DFT results

Crystal	Space group	Case	Functional	Remark	Result
LuRuSn	#129	-	PBEsol	-	bulk modulus 97 GPa
NbO8P2Pb	#12	-	PBEsol	-	shear modulus (Hill average) 35.08 GPa; Young's modulus (Hill average) 89.93 GPa; Poisson's ratio (Hill average) 0.282; longitudinal speed of sound in a polycrystal 4.841 km/s; transverse speed of sound in a polycrystal 2.669 km/s; elastic Debye temperature 369.4 K
PdHgS2	P3m1	on the lattice of PtHgS2	evGW0@r²SCAN	-	calculated band gap 0.96 eV
A15 SnV3	-	uniaxial [110] strain of -1%	PBEsol	-	density of states within about 0.2 eV of the Fermi level 1.574 states/eV per atom; energy relative to the unstrained cell -0.173 meV/atom; uniaxial stress, positive in tension -0.059 GPa
LaO8V2Y	#82	-	SOGGA	-	volume 12.3 Å³/atom
AlBe2CuTe4	#121	pressurized to 4.5 GPa	HISS	-	volume 23.2 Å³/atom
Ca2Pt5AuAl4	Cmmm	-	WC	-	volume 17.9 Å³/atom
Be2SnGeAs4	I-4	-1% biaxial strain in the (001) plane	r²SCAN	-	energy relative to the unstrained cell 1.826 meV/atom; mean in-plane stress, positive in tension -1.415 GPa
ordered Cd0.5Zn0.5SiSb0.5P1.5	#1	pressurized to 4 GPa	HSE06	-	calculated band gap 1.54 eV
AuNi	#129	-	EAM (force field)	-	lowest optical phonon at the zone centre (negative if imaginary) 76.29 cm⁻¹
GeInZn5	#123	-	LDA	-	density of states within about 0.2 eV of the Fermi level 0.328 states/eV per atom
FH2Li3	#71	-	PBEsol	-	hole mass (harmonic mean over directions) 0.857 m_e; shear modulus (Hill average) 44.45 GPa; Young's modulus (Hill average) 100.9 GPa; Poisson's ratio (Hill average) 0.135; longitudinal speed of sound in a polycrystal 8.550 km/s
AgLi3Pd2Y6	#107	-	MACE-MPA-0 (machine-learned potential)	-	bulk modulus 45 GPa
SnMoS4	Amm2	-	optB88-vdW	-	energy of formation -0.48 eV/atom
Pb3STe3Zn	#160	-	PET-OMAD-S (machine-learned potential)	without LO-TO splitting	top optical phonon 319 cm-1
Au3HfNaTe4	#215	-	PBEsol	-	hole mass (harmonic mean over directions) 0.298 m_e